With r²SCAN+rVV10, we obtain for the reaction NH3(g) + C2H5* → NH2* + C2H6(g) (exchange with a surface group; the molecule's H atom bonds to the surface group's C atom, and the rest of the molecule stays on the surface) at a surface Al atom on otherwise H-covered AlN(0001) (H on three top atoms in four, a neighbouring Al bears H, 1.00 nm² cell) (remark: not checked against measurements) an E_ads of the unreacted molecule (negative = bound) of -2.56 eV, an energy of the separated products relative to the separated reactants of -1.41 eV, an E(adsorbed products) − E(separated reactants), before desorption of -2.08 eV and an energy needed to release the adsorbed product into the gas phase of 0.67 eV.
With rev-vdW-DF2//r²SCAN+rVV10, we obtain for the reaction O-H* + Si2H6 → O-SiH3* + SiH4 (first ligand exchange) on amorphous InGaZnO4 with 6.9 × 10¹⁴ OH groups/cm² (cell area 1.16 nm²) (remark: not checked against measurements; one patch of a glass that a learned potential made) a binding energy of the reactant to the surface (negative if bound) of -0.48 eV, a reaction energy with reactants and products at infinite separation of -1.02 eV, a reaction energy ΔE at the best site sampled, with reactants and products at infinite separation of -1.11 eV, an energy of reaction with all products still adsorbed, relative to the isolated reactants of -1.34 eV and an energy change on desorption of the product molecule (adsorbed → gas) of 0.32 eV.
Calculations on the reaction O-H* + SiF4 → O-SiF3* + HF (first ligand exchange) on α-cristobalite SiO2(101) with 4.9 single silanols per nm² (1.63 nm² cell) with HSE06-D3(BJ)//r²SCAN+rVV10 (remark: not checked against measurements) yield a binding energy of the reactant to the surface (negative if bound) of -0.31 eV, a reaction energy with reactants and products at infinite separation of -0.01 eV, a reaction energy ΔE at the best site sampled, with reactants and products at infinite separation of -0.05 eV, an energy of reaction with all products still adsorbed, relative to the isolated reactants of -0.33 eV and an energy change on desorption of the product molecule (adsorbed → gas) of 0.32 eV.
With ωB97M-V//r²SCAN+rVV10 with a CCSD(T) cluster correction, we obtain for the reaction N-Zr(NEtMe)3* + NH3 → N-Zr(NH2)(NEtMe)2* + HNEtMe (co-reactant's ligand exchange; following N-H* + Zr(NEtMe)4 → N-Zr(NEtMe)3* + HNEtMe; the grafted Zr is bonded to one NH and one NH2 of the surface) on β-Si3N4(0001) bearing 6.0 NH2 groups and 6.0 NH groups per nm² (1.50 nm² supercell) (remark: not checked against measurements) an E_ads of the unreacted molecule (negative = bound) of -0.61 eV, an energy of the separated products relative to the separated reactants of 0.36 eV, an E(adsorbed products) − E(separated reactants), before desorption of 0.06 eV and an energy needed to release the adsorbed product into the gas phase of 0.30 eV.
With r²SCAN+rVV10, we obtain for the etch step (*Ge)2(*GeH)Ge• + CH2F2(g) → (*Ge)2(*GeH)GeF + CH2F(g) (the dangling bond taking F from CH2F2) on hydrogen-passivated Ge(100)-2×1 surface with one hydrogen atom on each dimer atom (cell area 1.28 nm²) (remark: not checked against measurements) an adsorption energy ΔE_ads of the unreacted species (more negative = more strongly bound) of -0.22 eV, a ΔE_rxn with reactants and products at infinite separation of 0.30 eV, a reaction energy ΔE_r (free reactants to adsorbed products, desorption excluded) of 0.04 eV and an energy required to desorb the volatile reaction product of 0.26 eV.
With ωB97M-V//r²SCAN+rVV10, we obtain for the reaction H2(g) + Cl* → H* + HCl(g) (exchange with a surface group; the molecule's H atom bonds to the surface group's Cl atom, and the rest of the molecule stays on the surface) at a surface In atom on otherwise clean InP(111)A with the 2×2 reconstruction (adjacent P-H group, surface supercell of 1.80 nm²) (remark: not checked against measurements; that state lies past the path's highest saddle) an E_ads of the unreacted molecule (negative = bound) of -0.12 eV.
With r²SCAN+rVV10, we obtain for the reaction N-H* + BCl3 → N-BCl2* + HCl (first ligand exchange) on TiN(111), with a full layer of NH in the places of the next N (0.93 nm² cell) (remark: not checked against measurements; that state lies past the path's highest saddle) an E_ads of the unreacted molecule (negative = bound) of -1.02 eV.
With HSE06-D3(BJ)//r²SCAN+rVV10, we obtain for the reaction O-H* + ZnEt2 → O-ZnEt* + C2H6 (first ligand exchange) on La2O3 (0001) (hexagonal, hydroxylated, 10.0 OH/nm²) (1.20 nm² supercell) (remark: not checked against measurements) an E_ads of the unreacted molecule (negative = bound) of -1.36 eV, an energy of the separated products relative to the separated reactants of -1.74 eV, an E(adsorbed products) − E(separated reactants), before desorption of -2.16 eV and an energy needed to release the adsorbed product into the gas phase of 0.42 eV.